Computed values

The (010) surface of InGaBP3 in Cm (7.3 Å film) was studied in DFT (PBEsol), where its ionization potential (IP) equals 5.22 eV.

An isolated sheet of InSb3S2Te4 in P1 (2 monolayers) was studied in vdW-DF, where its ionization potential (IP) equals 5.33 eV.

Within HISS+SOC, a (100) film of Fr4OCl2 (about 14 Å thick (on the ordered crystal's own axes)) is found to have an ionization potential (IP) of 3.12 eV.

The (100) surface of BaCuPS4 in I-4 (16.9 Å film) was studied in DFT (PBEsol), where its ionization potential (IP) equals 4.88 eV.

Within HISS, the (100) Ca2CdBi2 surface in Cmc21 (9.5-Å-thick slab) is found to have an ionization potential (IP) of 4.28 eV.

the (110) Ba4SbS2 surface in Cmcm (8.9-Å-thick slab) was studied in r2SCAN meta-GGA, where its ionization potential (IP) equals 1.95 eV.

Within HSE06 hybrid DFT, a thin film exposing the (11-20) face of ZnAlPS (with a thickness of about 13 Å, orientation given in the ordered crystal's own axes) is found to have an ionization potential (IP) of 6.39 eV.

Within r²SCAN+rVV10, the (010) Ge3SSeTe surface in Cm (4.0-Å-thick slab) is found to have an ionization potential (IP) of 5.08 eV.